DFT results

- intermetallic IrAgZn2 [Fm-3m]: r²SCAN average Bader charge of Ir -0.96 e, average Bader charge of Ag -0.06 e, average Bader charge of Zn 0.51 e